{"compound": "atomic Cl adsorbed on Ru/Si-terminated CsCl-type RuSi(110) precovered with 6.2 CO per nm²", "system": "0.97 nm² cell", "method": "r²SCAN+rVV10//rev-vdW-DF2", "remark": "the same calculation in rev-vdW-DF2 missed its lab check on clean surfaces; the surface itself rearranges", "adsorption energy (negative values indicate binding) [eV]": -3.03, "ΔE_ads relative to the clean surface (positive = weaker adsorption) [eV]": 0.03}
{"compound": "Al(C2H5)3 on hfac-covered Al-terminated θ-CuAl2(001) (2.2 hfac per nm²)", "system": "1.83 nm² cell, hfac: hexafluoroacetylacetonate", "method": "rev-vdW-DF2", "remark": "this method missed its lab check on clean surfaces; the layer rearranges into a lower form than its reference; the search may have missed a lower arrangement of the layer", "adsorption energy (negative values indicate binding) [eV]": -0.70}
{"compound": "Si2H6 adsorbed on hydroxylated β-Ga2O3(010) with 5.8 terminal OH and 5.8 bridging OH per nm²", "system": "coverage 0.73 per nm², intact", "method": "ωB97M-V//r²SCAN+rVV10", "remark": "not checked against measurements", "E_ads (negative for stable adsorption) [eV]": -0.55}
{"compound": "Pt(PF3)4 adsorbed on the Pt (111) facet", "method": "RPBE//rev-vdW-DF2", "remark": "the same calculation in rev-vdW-DF2 missed its lab check", "adsorption energy (negative values indicate binding) [eV]": 0.34, "E_f (vs. Pt(s), HF(g), PH3(g), H2(g)) [eV]": -5.21}
{"compound": "tetrakis(dimethylamino)hafnium (TDMAH) on clean rhenium (0001)", "system": "coverage 0.95 per nm², intact", "method": "vdW-DF2", "remark": "the same calculation in r2SCAN+rVV10 missed its lab check", "E_ads (negative for stable adsorption) [eV]": -1.67}
{"compound": "methanol adsorbed on clean TaC(100)", "system": "coverage 0.78 per nm², intact", "method": "vdW-DF2", "remark": "the same calculation in r2SCAN+rVV10 missed its lab check", "E_ads (negative for stable adsorption) [eV]": -0.76}
{"compound": "SiH3(NiPr2) adsorption on clean P4_2/mnm SnO2(110)", "system": "coverage 0.78 per nm², intact", "method": "ωB97M-V//r²SCAN+rVV10", "remark": "not checked against measurements; depends on the slab's thickness; at best metastable, as a reacted form is lower in r2SCAN+rVV10", "E_ads (negative for stable adsorption) [eV]": -1.53}
{"compound": "SiH3CH3 coadsorbed with a pre-existing acetylacetonate adlayer (2.6 acac per nm²) on a Co/Si-terminated CoSi(100) slab", "system": "1.56 nm² cell, acac: acetylacetonate", "method": "r²SCAN+rVV10//rev-vdW-DF2", "remark": "the same calculation in rev-vdW-DF2 missed its lab check on clean surfaces; the slab's lower magnetic state isn't used", "adsorption energy (negative values indicate binding) [eV]": -0.36}
{"compound": "AlH(CH3)2 adsorbed on Al/Ru-terminated RuAl(110)", "method": "rev-vdW-DF2", "remark": "this method missed its lab check; some starts fell apart, so it may be short-lived", "adsorption energy (negative values indicate binding) [eV]": -2.81, "ΔE_f (vs. Al(s), CH4(g), H2(g)) [eV]": -1.02}
{"compound": "H2O adsorbed on Ru(10-15) precovered with 1.8 PhEt per nm²", "system": "1.69 nm² cell, PhEt: ethylbenzene", "method": "optB88-vdW//rev-vdW-DF2", "remark": "the same calculation in rev-vdW-DF2 missed its lab check on clean surfaces", "adsorption energy (negative values indicate binding) [eV]": -0.62}
{"compound": "MoO2F2 adsorbed on Mo(110) precovered with 7.1 CH3 per nm²", "system": "1.12 nm² cell", "method": "optB88-vdW//rev-vdW-DF2", "remark": "the same calculation in rev-vdW-DF2 missed its lab check on clean surfaces", "adsorption energy (negative values indicate binding) [eV]": -3.00}
{"compound": "RuCp2 adsorbed on a free monolayer of MoSe2", "system": "coverage 0.66 per nm², intact", "method": "ωB97M-V//r²SCAN+rVV10", "remark": "not checked against measurements", "E_ads (negative for stable adsorption) [eV]": -0.58}
{"compound": "W(NtBu)2(NMe2)2 adsorbed on Si0.5Ge0.5(100), with OH on each dimer's Si and H on its Ge, on alternate sides of the row", "system": "coverage 0.41 per nm², intact", "method": "HSE06-D3//r²SCAN+rVV10", "remark": "not checked against measurements; one random arrangement of the alloy", "E_ads (negative for stable adsorption) [eV]": -1.05}
{"compound": "CH3 adsorbed on Al-terminated Al3Ta(110) precovered with 2.9 C2H5 per nm²", "system": "1.4 nm² cell", "method": "rev-vdW-DF2", "remark": "this method missed its lab check on clean surfaces", "adsorption energy (negative values indicate binding) [eV]": -1.96, "ΔE_ads relative to the clean surface (positive = weaker adsorption) [eV]": 0.17}
{"compound": "SiF2I2 on Si-terminated HfSi(210) (b < c < a setting)", "method": "r²SCAN+rVV10//rev-vdW-DF2", "remark": "the same calculation in rev-vdW-DF2 missed its lab check; an adsorbate has partly split", "adsorption energy (negative values indicate binding) [eV]": -1.97, "formation energy referenced to gas-phase HF, SiH4, HI and H2 [eV]": -5.96}
{"compound": "HBr adsorbed on AlN(0001), with three F for every four top Al atoms", "system": "coverage 1.00 per nm², intact", "method": "r²SCAN+rVV10", "remark": "not checked against measurements; the slab has an unscreened polarization field; at best metastable, as a reacted form is lower in r2SCAN+rVV10; a bond of the surface opens", "E_ads (negative for stable adsorption) [eV]": -1.13}
{"compound": "Co(CO)4 adsorbed on Si-terminated CoSi2(111) precovered with 5.4 I per nm²", "system": "1.12 nm² cell", "method": "r²SCAN+rVV10//rev-vdW-DF2", "remark": "the same calculation in rev-vdW-DF2 missed its lab check on clean surfaces", "adsorption energy (negative values indicate binding) [eV]": -1.51, "ΔE_ads relative to the clean surface (positive = weaker adsorption) [eV]": 0.57}
{"compound": "Ta(NMe2)5 adsorbed on bare TiN(111), ending in Ti", "system": "coverage 0.68 per nm², intact", "method": "vdW-DF2", "remark": "the same calculation in r2SCAN+rVV10 missed its lab check; at best metastable, as a reacted form is lower in r2SCAN+rVV10", "E_ads (negative for stable adsorption) [eV]": -0.71}
{"compound": "MoO2Br2/Mo5Si3(110) (Si-terminated)", "method": "rev-vdW-DF2", "remark": "this method missed its lab check", "adsorption energy (negative values indicate binding) [eV]": -2.96, "E_f (vs. Mo(s), HBr(g), H2O(g), H2(g)) [eV]": -3.59}
{"compound": "AlCl3 adsorbed on Al/Ir-terminated IrAl(110) precovered with 3.9 Al per nm²", "system": "1.02 nm² cell", "method": "optB88-vdW//rev-vdW-DF2", "remark": "the same calculation in rev-vdW-DF2 missed its lab check on clean surfaces; it may split as it lands", "adsorption energy (negative values indicate binding) [eV]": -2.19, "ΔE_ads relative to the clean surface (positive = weaker adsorption) [eV]": -0.11}
{"compound": "BH3 on Ir(211) in the presence of preadsorbed acac (1.6 ligands/nm²)", "system": "1.82 nm² cell, acac: acetylacetonate", "method": "rev-vdW-DF2", "remark": "this method missed its lab check on clean surfaces; a bond is so stretched that an adsorbate may be little more than its pieces; an adsorbed state may be short-lived; the layer has a lower arrangement that the search missed; the search may have missed a lower arrangement of the layer", "adsorption energy (negative values indicate binding) [eV]": -2.00}
{"compound": "CH3CH(CH3)NC(CH3)NC(CH3)CH3/NiAl(100) (Al-terminated)", "method": "optB88-vdW//rev-vdW-DF2", "remark": "the same calculation in rev-vdW-DF2 missed its lab check", "adsorption energy (negative values indicate binding) [eV]": -3.70, "formation energy taking CH4(g), NH3(g) and H2(g) as reference states [eV]": 4.07}
{"compound": "AlH3(N(CH3)3) adsorbed on Al/Rh-terminated RhAl(110) precovered with 15.8 Rh per nm²", "system": "1.01 nm² cell", "method": "rev-vdW-DF2", "remark": "this method missed its lab check on clean surfaces; an adsorbed state may be short-lived; it may split as it lands", "adsorption energy (negative values indicate binding) [eV]": -3.72}
{"compound": "SiH2I2 adsorbed on GaN(0001), with NH2 on three in four of the top Ga atoms and NH3 on the rest", "system": "coverage 0.95 per nm², intact", "method": "RPBE-D3//r²SCAN+rVV10", "remark": "not checked against measurements; the slab has an unscreened polarization field", "E_ads (negative for stable adsorption) [eV]": -0.44}
{"compound": "Si3H8 adsorbed on Si-terminated tetragonal MoSi2(112) precovered with 4.0 PF3 per nm²", "system": "1.24 nm² cell", "method": "optB88-vdW//rev-vdW-DF2", "remark": "the same calculation in rev-vdW-DF2 missed its lab check on clean surfaces; the surface itself rearranges; the layer rearranges into a lower form than its reference; an adsorbed state may be short-lived; the layer has a lower arrangement that the search missed; the search may have missed a lower arrangement of the layer", "adsorption energy (negative values indicate binding) [eV]": -0.69, "ΔE_ads relative to the clean surface (positive = weaker adsorption) [eV]": -0.05}
{"compound": "H2 adsorbed on Si-terminated MnP-type RhSi(011) (axes b < a < c) precovered with 18.9 F per nm²", "system": "1.58 nm² cell", "method": "rev-vdW-DF2", "remark": "this method missed its lab check on clean surfaces; the surface itself rearranges; the layer rearranges into a lower form than its reference; an adsorbed state may be short-lived; the layer has a lower arrangement that the search missed; may include a further rebuilding of the surface", "adsorption energy (negative values indicate binding) [eV]": -0.07, "ΔE_ads relative to the clean surface (positive = weaker adsorption) [eV]": -0.01}
{"compound": "acetylacetone (enol) adsorbed on bare α-Al2O3(1-102)", "system": "coverage 0.82 per nm², intact", "method": "r²SCAN+rVV10", "remark": "at best metastable, as a reacted form is lower in r2SCAN+rVV10", "E_ads (negative for stable adsorption) [eV]": -2.14}
{"compound": "Al(CH3)2F/Ni2Al3(10-11) (Al-terminated)", "method": "RPBE//rev-vdW-DF2", "remark": "the same calculation in rev-vdW-DF2 missed its lab check", "adsorption energy (negative values indicate binding) [eV]": -1.11, "E_f (vs. Al(s), CH4(g), HF(g), H2(g)) [eV]": -1.07}
{"compound": "SiHMe3 adsorbed on Ge(100)-(2×1), with one OH and one H on each dimer, and every OH on the same side of the row", "system": "coverage 0.78 per nm², intact", "method": "RPBE-D3//r²SCAN+rVV10", "remark": "not checked against measurements; at best metastable, as a reacted form is lower in r2SCAN+rVV10", "E_ads (negative for stable adsorption) [eV]": -0.34}
{"compound": "C2H4/m-HfO2(-111), hydroxylated (terminal OH: 2.3 nm⁻², bridging OH: 2.3 nm⁻², H2O: 2.3 nm⁻²)", "system": "coverage 0.76 per nm², intact", "method": "HSE06-D3//r²SCAN+rVV10", "remark": "not checked against measurements", "E_ads (negative for stable adsorption) [eV]": -0.48}
{"compound": "MoCl5 on mono-F-terminated Si(100)-(2×1), both dimer atoms carrying one F each", "system": "coverage 0.85 per nm², intact", "method": "RPBE-D3//r²SCAN+rVV10", "remark": "not checked against measurements; at best metastable, as a reacted form is lower in r2SCAN+rVV10", "E_ads (negative for stable adsorption) [eV]": -0.32}
{"compound": "tetrakis(dimethylamino)tin (TDMASn) adsorbed on the bare Ni(111) surface", "system": "coverage 1.20 per nm², intact", "method": "vdW-DF2", "remark": "the same calculation in r2SCAN+rVV10 missed its lab check", "E_ads (negative for stable adsorption) [eV]": -2.13}